Computed values

With HISS + one-dimensional multiphonon theory with HSE06 coupling, we obtain for lithium on the hafnium site in baddeleyite-type hafnium(IV) oxide (spin-polarized, total moment 3 μB at charge state +2 and 2 μB at charge state +1) (remark: the same atoms are lower as another defect; the spin is unsure; the host also self-traps holes; from an extrapolated curve; such values missed their lab check badly, and real capture can be far faster) a direct MPE hole capture cross section at room temperature (initial charge +1) of 1.9e-17 cm².
With HISS + one-dimensional multiphonon theory with HSE06 coupling, we obtain for Pd on Si's site in diamond cubic Si (space group Fd-3m) (net spin 0 μB at charge +2 and 1 μB at charge +1) (remark: the carrier changes its orbital on the way; such values missed their lab check badly, and real capture can be far faster) a direct MPE hole capture cross section at room temperature (initial charge +1) of 5.3e-16 cm².